## Y2PO (Pmmn)
r2SCAN meta-GGA results
reflectance (450 nm): 25 %
reflectance (550 nm): 26 %
reflectance (633 nm): 20 %
reflectance (650 nm): 20 %

## Sc2Zn3Ga4 (Cmce)
r2SCAN meta-GGA results
reflectance (450 nm): 58 %
reflectance (550 nm): 60 %
reflectance (633 nm): 62 %
reflectance (650 nm): 63 %

## dimolybdenum carbide (Pnnm)
r2SCAN meta-GGA results
reflectance (450 nm): 53 %
reflectance (550 nm): 56 %
reflectance (633 nm): 57 %
reflectance (650 nm): 58 %

## YAu2Ge2 (I4/mmm)
r2SCAN meta-GGA results
reflectance (450 nm): 52 %
reflectance (550 nm): 52 %
reflectance (633 nm): 50 %
reflectance (650 nm): 50 %

## Ru2CaSrGe2 (P4mm)
r2SCAN meta-GGA results
reflectance (450 nm): 38 %
reflectance (550 nm): 42 %
reflectance (633 nm): 42 %
reflectance (650 nm): 42 %

## ScZr3Nb (P-1)
r2SCAN meta-GGA results
reflectance (450 nm): 58 %
reflectance (550 nm): 57 %
reflectance (633 nm): 59 %
reflectance (650 nm): 59 %

## Rh3HfGe2 (P6_3/mmc)
r2SCAN meta-GGA results
reflectance (450 nm): 44 %
reflectance (550 nm): 44 %
reflectance (633 nm): 47 %
reflectance (650 nm): 48 %

## ZnPd6Nb (P4/mmm)
r2SCAN meta-GGA results
reflectance (450 nm): 64 %
reflectance (550 nm): 64 %
reflectance (633 nm): 61 %
reflectance (650 nm): 60 %

## InPt2Sc2 (P4/mbm)
r2SCAN meta-GGA results
reflectance (450 nm): 48 %
reflectance (550 nm): 56 %
reflectance (633 nm): 63 %
reflectance (650 nm): 64 %

## perovskite NiLiH3
r2SCAN meta-GGA results
reflectance (450 nm): 76 %
reflectance (550 nm): 77 %
reflectance (633 nm): 71 %
reflectance (650 nm): 67 %

## Ga2Pd3Ca (P6/mmm)
r2SCAN meta-GGA results
reflectance (450 nm): 53 %
reflectance (550 nm): 67 %
reflectance (633 nm): 70 %
reflectance (650 nm): 69 %

## Ga3PtZr4 (Pmm2)
r2SCAN meta-GGA results
reflectance (450 nm): 43 %
reflectance (550 nm): 49 %
reflectance (633 nm): 52 %
reflectance (650 nm): 53 %

## Pd3NiAs2 (Ibam)
r2SCAN meta-GGA results
reflectance (450 nm): 45 %
reflectance (550 nm): 48 %
reflectance (633 nm): 50 %
reflectance (650 nm): 51 %

## Zn4Pt3MgSr2 (P-4m2)
r2SCAN meta-GGA results
reflectance (450 nm): 52 %
reflectance (550 nm): 64 %
reflectance (633 nm): 66 %
reflectance (650 nm): 65 %

## In5MnCa (P4/mmm)
r2SCAN meta-GGA results
reflectance (450 nm): 70 %
reflectance (550 nm): 71 %
reflectance (633 nm): 69 %
reflectance (650 nm): 68 %

## AlZn2IrLa (Imm2)
r2SCAN meta-GGA results
reflectance (450 nm): 51 %
reflectance (550 nm): 56 %
reflectance (633 nm): 63 %
reflectance (650 nm): 65 %